Relaxed structures from a DFT study of interstitial H near the interface of HfO2/SiO2 on Si0.5Ge0.5(001) strained to Si

They can include metastable forms and reference structures, such as a clean host or a free molecule. Learned potentials proposed many of the starting structures, and made any amorphous part.

A periodic cell (Ge80H9Hf66O260Si164, net moment 1 μB), relaxed in HSE06:
579
Lattice="10.8885 10.8885 0 -10.8885 10.8885 0 1.0953 -0.3708 38.3968" pbc="T T T"
O -8.037 13.614 0.02
O 2.852 13.614 0.02
O -2.567 8.104 0.07
Si -1.425 9.255 0.149
O -2.566 18.992 0.071
Si -1.425 20.143 0.15
Si 1.97 7.044 0.246
Si -6.855 9.429 0.239
Si 4.034 9.428 0.24
Si -6.858 14.73 0.172
Si 4.031 14.73 0.172
Si 1.97 17.933 0.245
Si 1.601 1.719 0.278
Si 1.601 12.607 0.278
Si -3.672 6.955 0.354
Si -3.412 12.68 0.445
Si 7.476 12.679 0.446
Si -3.672 17.842 0.355
Si -1.779 3.599 0.455
Si -1.78 14.489 0.454
Si 0.206 8.096 1.447
Si 0.206 18.983 1.447
Ge -5.286 8.215 1.535
Ge 5.603 8.214 1.536
Si -8.056 10.968 1.51
Si 2.833 10.968 1.509
Si 3.017 5.47 1.58
Si -2.419 10.913 1.577
Si 8.47 10.912 1.579
Si -5.246 13.626 1.558
Si 5.642 13.626 1.557
Si 3.016 16.359 1.579
Ge 0.071 2.783 1.678
Si -2.581 5.396 1.692
Ge 0.07 13.673 1.677
Si -2.58 16.284 1.693
Si -1.126 6.778 2.937
Ge -9.352 9.505 2.891
Ge 1.537 9.505 2.891
Si -6.637 12.258 2.918
Si 4.251 12.258 2.917
Si -1.125 17.666 2.938
Ge 1.545 4.183 2.985
Ge -6.58 6.831 3.025
Ge 4.31 6.829 3.027
Ge -3.879 9.587 2.953
Ge 7.01 9.586 2.955
Ge 1.544 15.072 2.984
Ge -1.141 1.306 3.11
Ge -3.967 4.082 3.072
Ge -1.143 12.196 3.109
Ge -3.967 14.97 3.073
Si -2.504 8.154 4.301
Si 5.579 10.904 4.35
Si -7.975 13.619 4.314
Si 2.912 13.62 4.312
Si -2.503 19.041 4.304
Si -2.535 2.726 4.419
Si 0.162 5.48 4.412
Si -7.971 8.214 4.363
Si 2.917 8.214 4.363
Si -5.309 10.905 4.35
Si -2.535 13.614 4.422
Si 0.162 16.368 4.414
Ge -5.265 5.479 4.497
Ge 5.625 5.478 4.5
Ge -10.634 10.827 4.457
Ge 0.253 10.829 4.454
Ge 1.613 1.392 5.812
Si -1.174 4.089 5.789
Ge 4.186 4.085 5.806
Ge 1.566 6.833 5.76
Ge -3.829 6.862 5.829
Ge 7.061 6.86 5.833
Si -6.621 9.545 5.776
Ge -1.216 9.496 5.791
Si 4.267 9.546 5.775
Ge 9.672 9.494 5.795
Ge -3.912 12.234 5.765
Ge 6.977 12.235 5.762
Ge 1.607 12.285 5.81
Si -1.174 14.978 5.793
Ge 4.183 14.975 5.802
Ge 1.567 17.722 5.761
Si 0.163 2.724 7.181
Si -2.498 5.438 7.203
Si 2.895 5.495 7.203
Si -5.28 8.194 7.19
Ge 0.183 8.156 7.215
Si 5.609 8.194 7.191
Si -7.932 10.895 7.207
Si -2.537 10.904 7.179
Si 2.95 10.898 7.2
Si 8.35 10.905 7.178
Ge -5.272 13.619 7.189
Si 0.163 13.616 7.188
Ge 5.615 13.62 7.184
Si -2.496 16.324 7.209
Si 2.895 16.384 7.203
Ge 0.185 19.042 7.219
Si -1.193 1.361 8.562
Ge -3.895 4.104 8.608
Ge 1.547 4.1 8.567
Si -6.618 6.815 8.581
Ge -1.195 6.802 8.647
Si 4.268 6.816 8.58
Ge -9.322 9.549 8.613
Ge -3.873 9.535 8.584
Ge 7.012 9.538 8.585
Ge 1.562 9.554 8.608
Si -1.196 12.25 8.567
Ge -6.616 12.266 8.644
Ge 4.265 12.27 8.633
Ge -3.892 14.989 8.615
Ge 1.547 14.995 8.573
Ge -1.192 17.688 8.654
Si 2.937 2.807 9.993
Si 5.589 5.456 9.99
Si -7.938 8.166 9.988
Si -2.538 8.196 10.032
Si 2.945 8.173 9.983
Si 8.353 8.202 10.031
Si 0.11 10.875 9.964
Ge 5.669 10.913 10.042
Si 11 10.875 9.962
Si -2.539 13.579 9.988
Si 8.349 13.581 9.973
Si 2.942 13.7 9.993
Si 5.591 16.345 9.992
Ge 0.189 5.43 10.054
Ge -5.197 10.912 10.052
Ge 0.193 16.32 10.069
Ge 1.545 1.367 11.236
Ge 1.547 12.26 11.228
Ge -1.265 4.069 11.411
Si 4.288 4.121 11.437
Ge -3.919 6.806 11.387
Ge 1.59 6.847 11.425
Ge 6.963 6.817 11.375
Ge -6.583 9.515 11.415
Si -1.209 9.54 11.436
Ge 4.287 9.521 11.423
Si 9.682 9.547 11.438
Ge -1.261 14.952 11.426
Si 4.295 15.01 11.442
Ge 1.594 17.734 11.441
Ge -3.832 12.271 11.529
Ge 7.043 12.274 11.497
Si -7.965 10.975 12.646
Ge 0.16 2.636 12.703
Si 2.898 10.986 12.663
Ge 0.174 13.519 12.715
Si -2.591 5.469 12.817
Si 2.974 5.514 12.826
Si 0.153 8.187 12.793
Si -2.6 16.37 12.805
Si 2.98 16.392 12.841
Si 0.159 19.08 12.799
Ge -5.212 8.171 12.914
Ge 5.667 8.174 12.906
Si 8.339 10.833 12.919
Si -5.278 13.642 12.865
Si 5.632 13.646 12.859
Si -2.524 10.819 12.95
Ge 1.551 4.074 14.014
Ge -9.277 9.606 14.034
Ge 1.549 9.643 14.032
Ge 1.556 14.951 14.034
Si -6.647 12.208 14.148
Si 4.26 12.219 14.128
Si -1.201 6.822 14.155
Si -1.209 17.716 14.152
Ge -1.077 12.141 14.276
Ge 9.748 12.173 14.255
Ge -3.958 15.043 14.281
Ge 6.961 15.016 14.306
Ge 4.177 6.92 14.373
Ge 4.214 17.775 14.387
Ge -3.853 9.509 14.489
Ge 7.023 9.52 14.474
Si -0.001 5.221 15.338
Si -0.017 16.105 15.328
Si 2.637 2.51 15.373
Si 2.678 13.39 15.38
Si -2.227 13.875 15.437
Si 0.551 0.193 15.515
Si -2.193 2.981 15.485
Si -7.623 8.8 15.524
Si 3.221 8.842 15.523
Si -5.831 10.45 15.504
Si 5.045 10.461 15.492
Si -5.033 5.776 15.666
Si 5.823 5.797 15.654
Si -2.615 7.821 15.781
Si 8.252 7.831 15.77
O 1.566 1.403 15.916
O -1.083 4.11 15.935
O 1.718 12.18 15.906
O -1.109 14.996 15.906
O -3.813 6.766 16.103
O 7.047 6.783 16.083
Si 0.223 11.637 16.233
H 0.742 5.869 16.439
H 0.719 16.747 16.438
O 3.091 3.296 16.721
O 3.099 14.201 16.726
O 8.151 13.114 16.823
O -2.814 13.154 16.781
O 0.378 10.161 16.897
H -5.589 10.929 16.895
H 5.293 10.939 16.882
O 0.331 21.165 16.925
O 2.557 8.649 17.034
O 2.508 19.58 17.002
O 5.139 5.404 17.072
O 5.143 16.294 17.078
O -1.937 18.952 17.246
O -1.908 8.062 17.253
H -0.336 12.487 17.302
Si 1.347 9.32 17.893
Si 1.307 20.263 17.873
Si 2.603 3.369 18.262
O -0.835 5.892 18.327
Si -3.034 13.617 18.313
Si 7.871 13.604 18.335
Si 2.608 14.265 18.267
O -4.43 14.43 18.311
O 6.482 14.43 18.272
O -0.825 16.802 18.325
O 1.08 3.965 18.369
O 1.087 14.869 18.369
Si 5.307 4.655 18.48
Si -1.052 7.483 18.516
Si 5.324 15.532 18.477
Si -1.071 18.39 18.508
O 0.364 19.133 18.538
O 0.402 8.193 18.561
O -1.644 3.458 18.809
O -1.654 14.366 18.765
O -8.201 12.78 18.884
O 2.669 12.778 18.875
O 3.814 4.215 18.957
Si -0.364 4.472 18.964
O 1.999 10.245 19.049
O -8.901 10.254 19.046
O 3.833 15.087 18.966
Si -0.37 15.372 18.951
O -3.371 12.363 19.249
O 7.488 12.371 19.278
O -4.943 5.576 19.643
O 5.925 5.596 19.643
O -1.832 7.751 19.941
Si 2.094 11.647 19.858
Si -8.8 11.654 19.855
O -1.847 18.644 19.939
O 0.588 1.278 20.224
O 0.59 12.148 20.226
O -4.196 10.077 20.292
O 6.692 10.073 20.302
O -0.14 4.703 20.535
O -0.156 15.582 20.526
Si -3.33 11.438 20.561
Si 7.557 11.432 20.575
O -1.74 11.146 20.778
O 9.151 11.149 20.773
Si -4.484 5.19 21.148
Si -4.49 16.083 21.142
O -7.929 11.496 21.198
O 2.969 11.499 21.197
Si -0.477 1.035 21.387
O -3.04 4.538 21.415
Si -0.478 11.919 21.389
O -3.046 15.428 21.402
Si -1.658 7.99 21.54
Si -1.663 18.879 21.538
Hf -4.861 8.801 21.62
Hf 6.024 8.8 21.629
O -4.487 6.663 21.843
O 6.401 6.665 21.845
O 5.305 15.049 21.782
O -5.587 15.053 21.777
O -0.497 8.946 21.932
O -3.802 12.111 21.942
O -0.497 19.831 21.928
O 3.277 5.771 22.003
O 7.096 12.1 21.962
O 3.282 16.659 22
Hf -1.154 15.355 22.147
O -0.834 2.417 22.232
Hf -1.146 4.468 22.151
O -6.705 8.24 22.209
O 4.178 8.24 22.211
O -0.833 13.304 22.227
O -1.544 6.577 22.387
O -3.004 8.562 22.355
O 7.884 8.563 22.361
O -1.548 17.464 22.382
O 2.871 3.163 22.512
Si 3.91 4.381 22.533
O 1.585 7.713 22.483
O 2.874 14.051 22.512
Si 3.913 15.269 22.534
O 1.589 18.601 22.477
O 0.173 0.281 22.665
Si 3.045 7.2 22.704
O 0.172 11.169 22.669
Si 3.049 18.088 22.7
O -5.438 10.264 22.898
O 5.442 10.266 22.907
Hf -7.73 11.937 23.111
Hf 3.164 11.936 23.115
O 0.414 4.815 23.477
Hf 0.724 9.242 23.458
O 0.412 15.701 23.471
Hf 0.726 20.13 23.452
O -8.267 9.969 23.607
O 2.619 9.97 23.61
Hf -3.28 6.645 23.654
Hf -3.281 17.533 23.654
Hf -4.283 11.751 23.839
Hf 6.605 11.746 23.854
O -5.971 12.836 23.898
O 4.919 12.837 23.905
O 1.606 12.716 24.05
O 1.604 1.828 24.051
O 3.865 4.613 24.186
O -4.39 5.022 24.156
O 3.865 15.503 24.185
O -4.391 15.909 24.156
Hf -0.429 1.55 24.282
O -2.007 4.876 24.273
Hf -0.428 12.44 24.282
O -2.459 12.882 24.323
O 8.429 12.882 24.332
O -2.009 15.764 24.269
O 3.378 7.223 24.375
O -4.977 7.621 24.377
O 5.909 7.62 24.376
Hf -6.414 9.205 24.449
O 3.38 18.112 24.372
Hf 1.867 3.839 24.507
Hf 4.471 9.204 24.455
Hf 1.867 14.728 24.503
O 0.601 7.837 24.99
O 0.601 18.725 24.984
Hf -0.436 6.041 25.059
O -2.13 7.45 25.11
O -0.223 10.619 25.065
O 10.665 10.618 25.063
Hf -0.436 16.929 25.056
O -2.129 18.338 25.109
O -4.642 10.171 25.215
O 6.246 10.166 25.223
Hf 5.07 5.93 25.32
Hf -3.364 14.506 25.343
Hf 7.525 14.507 25.344
Hf 5.071 16.82 25.32
O -7.152 11.232 25.39
O 3.737 11.232 25.393
O 0.14 3.075 25.588
O 0.14 13.965 25.587
O 1.403 5.493 25.785
O -4.288 12.578 25.848
O 1.404 16.382 25.78
O 6.6 12.576 25.857
Hf -6.323 13.087 26.033
Hf 4.565 13.089 26.038
O 2.74 3.013 26.219
O 2.739 13.902 26.218
Hf 2.184 7.325 26.34
O -7.152 8.786 26.349
O -5.277 14.907 26.262
O 5.612 14.907 26.261
Hf 2.184 18.215 26.335
O 3.736 8.785 26.354
O -4.161 6.277 26.658
O 6.728 6.277 26.657
O 3.782 6.037 26.837
O -2.252 9.774 26.847
O 8.636 9.774 26.849
O 3.782 16.927 26.836
O -1.075 6.004 26.935
O -1.073 16.892 26.932
Hf -2.558 7.588 27.11
Hf 8.331 7.587 27.109
Hf -0.333 10.433 27.118
Hf 10.556 10.434 27.116
Hf -4.035 10.653 27.077
Hf 6.853 10.651 27.084
O 1.484 0.779 27.183
O -2.875 3.762 27.239
O 1.309 9.128 27.201
Hf -7.841 10.479 27.236
Hf 3.047 10.479 27.239
O 1.484 11.669 27.184
O -2.874 14.649 27.237
O 1.309 20.016 27.198
O -0.931 1.462 27.37
O -0.931 12.351 27.368
Hf 0.965 2.717 27.488
Hf 0.965 13.606 27.487
O -6.167 11.793 27.67
O 4.72 11.793 27.675
O -4.357 8.833 27.886
O 6.534 8.829 27.889
Hf -4.349 4.925 28.226
Hf -4.349 15.813 28.225
O -0.885 7.941 28.348
O -0.884 18.828 28.346
O 1.971 6.908 28.395
O 1.969 17.796 28.392
O -0.474 3.92 28.529
O -3.6 12.036 28.505
O 7.289 12.035 28.51
O -0.474 14.808 28.528
O 2.27 3.792 28.645
O 2.27 14.68 28.645
Hf -1.987 13.392 28.706
Hf 8.901 13.393 28.707
Hf 3.407 5.475 28.819
O -5.951 14.575 28.796
O 4.938 14.574 28.795
Hf 3.406 16.365 28.818
O -2.835 6.181 28.874
O -2.834 17.068 28.872
Hf -0.903 5.864 29.075
Hf -0.902 16.752 29.073
O -5.643 6.404 29.172
O 5.248 6.402 29.173
O -8.087 9.723 29.198
O 2.799 9.724 29.201
O -0.238 10.334 29.197
O 10.652 10.333 29.196
Hf 0.86 8.516 29.305
Hf 0.861 19.404 29.303
Hf -5.263 12.776 29.529
Hf 5.625 12.777 29.531
O 0.951 1.873 29.684
Hf -5.089 8.341 29.716
Hf 5.8 8.339 29.718
O 0.951 12.762 29.685
O -3.561 14.359 29.736
O 7.327 14.359 29.737
O -5.454 10.492 29.975
O 5.435 10.49 29.975
O -7.129 12.402 30.222
O 3.761 12.402 30.224
O 0.205 6.941 30.439
O 0.205 17.83 30.438
Hf 2.387 2.976 30.527
Hf 2.387 13.864 30.527
O -1.592 12.763 30.593
O 9.297 12.763 30.594
O 2.925 5.111 30.702
O -3.48 8.22 30.701
O 7.41 8.218 30.703
O 2.925 16 30.701
Hf -7.249 10.373 30.847
Hf 3.641 10.372 30.849
Hf 0.034 11.378 30.909
Hf 10.922 11.378 30.908
O -1.316 4.65 31.083
O -1.316 15.538 31.082
O -6.444 8.488 31.219
O 4.444 8.487 31.221
O 0.929 9.361 31.212
O 0.932 20.25 31.21
O -5.005 13.389 31.571
O 5.884 13.389 31.573
Hf -2.93 14.131 31.726
Hf 7.959 14.131 31.727
O 1.977 0.85 31.925
O 1.977 11.737 31.926
O 1.096 3.69 31.987
O 1.097 14.579 31.986
Si -0.273 4.495 32.295
Si -3.143 8.411 32.266
Si 7.747 8.409 32.268
Si -0.273 15.383 32.294
O 3.541 3.391 32.386
O -3.781 4.923 32.419
O 3.541 14.28 32.386
O -3.781 15.812 32.419
O -1.685 7.847 32.523
Hf 0.304 7.866 32.472
O -1.684 18.735 32.524
Hf 0.305 18.755 32.471
O 2.431 7.217 32.586
O -3.39 9.954 32.648
O 7.499 9.953 32.649
O -0.978 10.989 32.603
O 9.911 10.988 32.602
O 2.431 18.106 32.585
Hf 2.548 5.19 32.783
Si -6.029 13.491 32.84
Si 4.859 13.491 32.841
Hf 2.548 16.079 32.782
O 0.385 5.812 32.94
O 0.385 16.701 32.939
O -7.642 9.844 33.02
O 3.247 9.843 33.021
O -3.044 12.596 32.957
O 7.845 12.595 32.957
O -4.347 7.592 33.082
O 6.542 7.591 33.084
O -6.608 12.011 33.204
O 4.28 12.011 33.204
O 4.767 5.956 33.272
Hf -6.797 7.957 33.285
Hf 4.091 7.956 33.286
Si -2.446 11.138 33.252
Si 8.443 11.137 33.252
Si -8.114 11.364 33.314
Si 2.774 11.364 33.314
O 4.767 16.845 33.271
O -1.075 3.577 33.401
Si -4.475 5.943 33.423
Si 6.414 5.943 33.424
O -1.074 14.466 33.401
O -5.436 14.201 34.182
O 5.453 14.201 34.182
O 0.323 8.712 34.266
O 0.323 19.6 34.266
O 1.949 0.779 34.629
O 1.949 11.667 34.629
O 2.475 5.211 34.742
O 2.475 16.1 34.741
O -3.67 5.847 34.837
O -3.669 16.734 34.838
O -2.594 10.956 34.874
O 8.295 10.956 34.874
Si -0.869 3.425 35.062
O 3.455 7.622 35.142
Si -0.869 14.313 35.061
O 3.455 18.511 35.141
O 0.652 2.87 35.418
O 0.652 13.758 35.417
O -1.22 4.904 35.591
O -1.594 7.454 35.584
O -2.065 13.388 35.586
O 8.824 13.388 35.587
O -1.22 15.792 35.591
O -1.594 18.342 35.584
O 3.512 2.524 35.663
Si -0.102 8.132 35.701
O 3.512 13.412 35.663
Si -5.753 13.674 35.708
Si 5.136 13.673 35.708
Si -0.102 19.02 35.7
Si 1.986 1.938 35.771
Si -2.367 6.049 35.797
Si 2.481 6.46 35.763
O -4.663 12.453 35.83
O 6.226 12.453 35.831
Si 1.986 12.826 35.771
Si -2.366 16.937 35.798
Si 2.481 17.349 35.762
Si -3.053 12.129 35.882
Si 7.836 12.128 35.883
O 0.975 6.984 36.053
O 0.976 17.872 36.053
O -0.049 9.201 36.954
O -5.424 14.661 36.966
O 5.465 14.661 36.966
O -0.049 20.089 36.954
O 1.906 1.223 37.221
O 2.898 5.89 37.227
O 1.906 12.111 37.221
O 2.899 16.779 37.226
O -2.976 5.956 37.297
O -2.975 16.843 37.298
H -5.165 9.611 37.39
H 5.725 9.609 37.391
O -2.738 11.673 37.387
O 8.151 11.673 37.388
H -0.223 3.65 37.516
H -0.223 14.541 37.516
O -6.881 7.941 38.227
O 4.009 7.94 38.228
